Calculated properties

HSE06 (partly with r2SCAN force constants) + T-matrix and Boltzmann transport predicts that the $\mathrm{Rh_{Si}}$ defect in 4H-silicon carbide (4H polytype, hexagonal (h) Si site, charge +1, no free-carrier scattering, 1e20 defects/cm³, 300 K, relaxation-time approximation) (remark: the same calculation in r2SCAN missed its lab check on dopants that give free carriers; the defect's scattering is probably a little low; from a small supercell, whose images affect the defect strongly) has a phonon frequency f_50 at 50% of the accumulated κ$_{ph}$ of 2.6 THz and a phonon mean free path (MFP) at which cumulative κ reaches 50% of the total of 1300 nm.